When MgZn$_{4}$S$_{5}$ in P3m1 is calculated with r2SCAN with independent particles and HSE06's gap, at long wavelengths, the static birefringence Δn (IPA) is 0.008 and the long-wavelength refractive index (IPA) is 2.22.
When Nd$_{3}$NSe$_{3}$ in Pnma is calculated with r2SCAN with independent particles and HSE06's gap, at long wavelengths, the static birefringence Δn (IPA) is 0.015 and the long-wavelength refractive index (IPA) is 2.68.
We ran r2SCAN with independent particles and HSE06's gap, at long wavelengths on scheelite-type ZrGeO$_{4}$ and found that its static birefringence Δn (IPA) is 0.047 and its long-wavelength refractive index (IPA) is 2.03.
We ran r2SCAN+U with independent particles and r2SCAN+U's gap, at long wavelengths on Y2VO5 in C2/c and found that its static birefringence Δn (IPA) is 0.088 and its long-wavelength refractive index (IPA) is 2.06.
We ran r2SCAN+U with independent particles and r2SCAN+U's gap, at long wavelengths on CuMnO$_{2}$ in C2/m and found that its static birefringence Δn (IPA) is 0.522 and its long-wavelength refractive index (IPA) is 2.61.
When Ag2CuAsS4 in I-4 is calculated with r2SCAN with independent particles and HSE06's gap, at long wavelengths, the static birefringence Δn (IPA) is 0.038 and the long-wavelength refractive index (IPA) is 2.78.
When delafossite CuFeO$_{2}$ is calculated with r2SCAN+U with independent particles and r2SCAN+U's gap, at long wavelengths, the static birefringence Δn (IPA) is 0.143 and the long-wavelength refractive index (IPA) is 2.60.
We ran r2SCAN with independent particles and HSE06's gap, at long wavelengths on cubic KTaO$_{3}$ and found that its static birefringence Δn (IPA) is 0.000 and its long-wavelength refractive index (IPA) is 2.11. In the lab, KTaO3 (Pm-3m) shows a refractive index of 2.24 (cubic perovskite, at 633 nm, 298 K).
We ran r2SCAN with independent particles and HSE06's gap, at long wavelengths on Ga$_{7}$AlO$_{12}$ in P$\bar{1}$ and found that its static birefringence Δn (IPA) is 0.022 and its long-wavelength refractive index (IPA) is 1.84.
We ran r2SCAN+rVV10 with independent particles and HSE06's gap, at long wavelengths on chalcopyrite MgSnAs$_{2}$ and found that its static birefringence Δn (IPA) is 0.044 and its long-wavelength refractive index (IPA) is 3.09.
When InSiTe$_{3}$ in P$\bar{3}$1m is calculated with r2SCAN with independent particles and HSE06's gap, at long wavelengths, the static birefringence Δn (IPA) is 0.206 and the long-wavelength refractive index (IPA) is 3.45.
We ran r2SCAN with independent particles and HSE06's gap, at long wavelengths on α-BaZn$_{2}$As$_{2}$ and found that its static birefringence Δn (IPA) is 0.116 and its long-wavelength refractive index (IPA) is 3.46.
We ran r2SCAN with independent particles and HSE06's gap, at long wavelengths on stibioclaudetite (SbAsO3) in P21/c and found that its static birefringence Δn (IPA) is 0.077 and its long-wavelength refractive index (IPA) is 2.07.
When Rb$_{2}$Sb$_{4}$S$_{7}$ in P$\bar{1}$ is calculated with r2SCAN with independent particles and HSE06's gap, at long wavelengths, the static birefringence Δn (IPA) is 0.356 and the long-wavelength refractive index (IPA) is 2.59.
We ran r2SCAN with independent particles and HSE06's gap, at long wavelengths on InSe$_{3}$ in P1 and found that its static birefringence Δn (IPA) is 0.397 and its long-wavelength refractive index (IPA) is 2.90.
We ran r2SCAN with independent particles and HSE06's gap, at long wavelengths on Sr(N$_{3}$)$_{2}$ in Fddd and found that its static birefringence Δn (IPA) is 0.608 and its long-wavelength refractive index (IPA) is 1.86.
We ran an independent-particle absorption spectrum (r2SCAN, shifted to HSE06's gap) on Sr$_{2}$CuGaO$_{3}$S in P4/nmm and found that its static birefringence Δn (IPA) is 0.000, its long-wavelength refractive index (IPA) is 2.16, its high-frequency dielectric constant ε$_{∞}$ in the independent-particle approximation is 4.66 and its calculated optical absorption edge minus bandgap is 0.16 eV.
We ran r2SCAN+U with independent particles and r2SCAN+U's gap, at long wavelengths on Cu4O3 in I41/amd and found that its static birefringence Δn (IPA) is 0.096 and its long-wavelength refractive index (IPA) is 2.62.
We ran r2SCAN+rVV10 with independent particles and HSE06's gap, at long wavelengths on Cu$_{2}$ZnIn$_{2}$S$_{5}$ in Cm and found that its static birefringence Δn (IPA) is 0.090 and its long-wavelength refractive index (IPA) is 2.63.
When chalcopyrite ZnGeP$_{2}$ in I$\bar{4}$2d is calculated with r2SCAN with independent particles and HSE06's gap, at long wavelengths, the static birefringence Δn (IPA) is 0.021 and the long-wavelength refractive index (IPA) is 3.15. Experimentally, it has a size of the birefringence of 0.039 (single crystal, positive uniaxial) and a refractive index of 3.14 (at 2300 nm).
We ran r2SCAN+rVV10 with independent particles and HSE06's gap, at long wavelengths on CuMgGaSe$_{3}$ in Cm and found that its static birefringence Δn (IPA) is 0.046 and its long-wavelength refractive index (IPA) is 2.56.
When orthorhombic ZnSiN$_{2}$ in Pna2$_{1}$ is calculated with r2SCAN with independent particles and HSE06's gap, at long wavelengths, the static birefringence Δn (IPA) is 0.030 and the long-wavelength refractive index (IPA) is 2.10. Measurements on ZnSiN2 (Pna21) find a refractive index of 2.205 (film, at 676.4 nm, along c, TE max guided mode, assumed to be n_z).
When Y$_{3}$GaO$_{6}$ in Cmc2$_{1}$ is calculated with r2SCAN with independent particles and HSE06's gap, at long wavelengths, the static birefringence Δn (IPA) is 0.032 and the long-wavelength refractive index (IPA) is 1.91.
We ran r2SCAN with independent particles and HSE06's gap, at long wavelengths on CuC$_{2}$N$_{3}$ in Cmcm and found that its static birefringence Δn (IPA) is 0.898 and its long-wavelength refractive index (IPA) is 2.02.